DFT results

r2SCAN gives Sr2GaNbO6 (Fm-3m, No. 225) a lowest zone-centre optic mode frequency (negative when imaginary) of -94.80 1/cm, a mean high-frequency relative permittivity of 4.377, an orientationally averaged refractive index in the long-wavelength limit of 2.092 and a linear birefringence (e-ray index minus o-ray index) of 0.000. r2SCAN gives ordered Cs0.8Li0.2I (R-3m, No. 166) a lowest zone-centre optic mode frequency (negative when imaginary) of -120.0 1/cm, a mean high-frequency relative permittivity of 2.812, an orientationally averaged refractive index in the long-wavelength limit of 1.677 and a linear birefringence (e-ray index minus o-ray index) of 0.016. rVV10 gives Hf3S2SeTe3 (R3, No. 146) ((0001) in-plane biaxial strain of -2%) a lowest zone-centre optic mode frequency (negative when imaginary) of 61.62 1/cm. HSE06 gives ThCr2Si2-type BaRh2As2 a lowest zone-centre optic mode frequency (negative when imaginary) of 83.21 1/cm. PBEsol predicts that Cd2Hg3STe4 (Cm, No. 8) ([010] axis strained uniaxially by -2.4%) has a lowest zone-centre optic mode frequency (negative when imaginary) of 18.79 1/cm. HSE06 gives K2NiF4-type Rb2MgF4 (I4/mmm) (+2% uniaxial strain along [100]) a lowest zone-centre optic mode frequency (negative when imaginary) of 78.70 1/cm. HISS+SOC predicts that La2GaAl2Ge (P-6m2) has a lowest zone-centre optic mode frequency (negative when imaginary) of 39.64 1/cm. rVV10 predicts that AsOF (P-1, No. 2) (at a pressure of 2 GPa) has a lowest zone-centre optic mode frequency (negative when imaginary) of -121.5 1/cm. r2SCAN gives FeB (P-6m2) (+1.5% biaxial strain in the (11-20) plane) a lowest zone-centre optic mode frequency (negative when imaginary) of 544.1 1/cm. PBEsol predicts that LaCoAl5 (P4/mmm) has a lowest zone-centre optic mode frequency (negative when imaginary) of 141.6 1/cm. r2SCAN gives Cu2HfSTe2 (C2/m, No. 12) a lowest zone-centre optic mode frequency (negative when imaginary) of 38.34 1/cm, an average lattice thermal conductivity at 300 K of 2.925 W m⁻¹ K⁻¹ and a mean phonon thermal conductivity κ_ph at 300 K, excluding phonon-isotope scattering of 2.949 W m⁻¹ K⁻¹. r2SCAN+D3(BJ) gives TiNBr (R-3m, No. 166) a lowest zone-centre optic mode frequency (negative when imaginary) of 85.01 1/cm. r2SCAN predicts that Ta7Pt (I4/mmm) (-1.5% uniaxial strain along [100], other dimensions held) has a lowest zone-centre optic mode frequency (negative when imaginary) of 103.2 1/cm. PET-MAD-S 1.6+D3(BJ) (machine-learned potential) predicts that ordered In0.5Al0.5Sb (P-4m2, No. 115) ((001) in-plane biaxial strain of +1.6%) has a lowest zone-centre optic mode frequency (negative when imaginary) of 42.16 1/cm. rVV10 gives GeSb2STe3 (R3m) a lowest zone-centre optic mode frequency (negative when imaginary) of 30.84 1/cm. r2SCAN gives YZrF6 (Fm-3m) (+1.5% uniaxial strain along [110], other dimensions held) a lowest zone-centre optic mode frequency (negative when imaginary) of 62.26 1/cm. rev-vdW-DF2 gives Sr2TeBr2 (R-3m, No. 166) ([0001] axis strained by +2.25%, remaining dimensions unchanged) a lowest zone-centre optic mode frequency (negative when imaginary) of 54.01 1/cm. MACE-MPA-0 (machine-learned potential) predicts that TaMo6 (R-3m, No. 166) ((0001) in-plane biaxial strain of -2%) has a lowest zone-centre optic mode frequency (negative when imaginary) of 149.8 1/cm. r2SCAN gives BaAu2SiSe2Te2 (C2, No. 5) a lowest zone-centre optic mode frequency (negative when imaginary) of 17.43 1/cm. PET-OMat-S (machine-learned potential) gives MnBeZn2O4 (I-42m) a lowest zone-centre optic mode frequency (negative when imaginary) of 141.4 1/cm. PBEsol predicts that CdSnCl6 (R-3) has a lowest zone-centre optic mode frequency (negative when imaginary) of 61.50 1/cm. r2SCAN gives WPtAg (P4/nmm, No. 129) ((001) in-plane biaxial strain of -1.2%) a lowest zone-centre optic mode frequency (negative when imaginary) of 43.59 1/cm. PBEsol gives SrZrSeO6 (P312) a lowest zone-centre optic mode frequency (negative when imaginary) of 62.45 1/cm, a mean high-frequency relative permittivity of 3.903, an orientationally averaged refractive index in the long-wavelength limit of 1.976 and a linear birefringence (e-ray index minus o-ray index) of -0.303. SOGGA predicts that Ca2AuBi (Fm-3m, No. 225) ((001) in-plane biaxial strain of -0.75%) has a lowest zone-centre optic mode frequency (negative when imaginary) of 37.59 1/cm. PBEsol predicts that HfTiBS (R3m) has a lowest zone-centre optic mode frequency (negative when imaginary) of 198.3 1/cm, a phonon-limited basal-plane resistivity at 300 K of 25.34 uOhm cm, a c-axis resistivity due to electron-phonon scattering at 300 K of 84.18 uOhm cm, an electron-phonon coupling strength λ of 0.394 and an electron mean free path (EMFP) at 300 K of 4.595 nm. PET-OMat-S (machine-learned potential) predicts that Ti4AuZn (P4/mmm, No. 123) has a lowest zone-centre optic mode frequency (negative when imaginary) of 78.63 1/cm. PBEsol gives SrCuN (P4_2/mmc, No. 131) a lowest zone-centre optic mode frequency (negative when imaginary) of 97.76 1/cm. PET-OMAD-S (machine-learned potential) predicts that Li2AlBSe4 (I-4, No. 82) has a lowest zone-centre optic mode frequency (negative when imaginary) of 73.73 1/cm. MACE-MPA-0 (machine-learned potential) gives Ga2Al3PSb4 (R3m, No. 160) (+3% shear, axes [0001] and [11-20]) a lowest zone-centre optic mode frequency (negative when imaginary) of 34.60 1/cm. PBEsol gives ZnSnCl6 (R-3) (on the lattice of CdSnCl6) a lowest zone-centre optic mode frequency (negative when imaginary) of 48.13 1/cm. PBEsol+U+D4 gives CaCu2SiS4 (I-42m, No. 121) a lowest zone-centre optic mode frequency (negative when imaginary) of 57.86 1/cm. MACE-MPA-0 (machine-learned potential) predicts that Cd3Zn2S4Se (R3m, No. 160) has a lowest zone-centre optic mode frequency (negative when imaginary) of 24.52 1/cm.